First-principles data

When an In atom (bonded to 6 O; 3.88 Å from the defect) at an O vacancy holding two H (charge +2; as one H on metal and a hydroxyl; the missing O was bonded to 2 In and 1 Zn; nearest metals In at 2.1 Å, Zn at 2.1 Å, In at 2.2 Å, Ga at 2.9 Å and Zn at 3.4 Å) in amorphous InGaZnO4 (cooled at 3 K/ps) is calculated with LAK on r²SCAN geometries (remark: such values missed their lab check, which had only other elements; a learned potential made the glass), the quadrupole coupling C_Q of ¹¹⁵In is 204 MHz.